{"formula": "SnGe₇", "sg": "#38", "case": "-1% uniaxial strain along [100]", "xc": "DFT (PBEsol)", "longest Sn bond length in the first coordination shell [Å]": 2.596, "mean transverse normal strain [%]": 0.262}
{"formula": "Sn4Se5S3", "sg": "Cm", "case": "+1% uniaxial strain along [100]", "xc": "DFT (PBE)", "longest Sn bond length in the first coordination shell [Å]": 2.753, "mean transverse normal strain [%]": -0.210}
{"formula": "SnGe", "sg": "#44", "xc": "DFT (r2SCAN)", "longest Sn bond length in the first coordination shell [Å]": 2.787}
{"formula": "Sn₂NiCuAg₄", "sg": "#6", "case": "-2.4% biaxial strain in the (010) plane", "xc": "DFT (PBEsol)", "longest Sn bond length in the first coordination shell [Å]": 2.926, "(010) out-of-plane strain [%]": 2.680}